Calculated properties

At the DFT (PBEsol) level, a neutral Au vacancy defect (site 1 of 2) in Au4In10Bi [P-1] (30-atom cell, from the pure elements) shows a formation energy E_f of 1.15 eV. At the r2SCAN+SOC level, a neutral Mo vacancy (site 3 of 3) in WMo5N6 [R32] (48-atom cell, from the pure elements) shows a formation energy E_f of -1.23 eV. At the r2SCAN+rVV10 level, a neutral O interstitial in Ag2IrF6 [P-31m] (27-atom cell, from the pure elements) (remark: doubtful: it includes the strain energy of another functional's geometry) shows a formation energy E_f of -0.41 eV. According to DFT (r2SCAN), a neutral Sn vacancy defect (next to 6 Nb and 6 Sn) in TiNbCSn [P-6m2] (32-atom cell, from the pure elements) (remark: doubtful) has a formation energy E_f of 0.99 eV.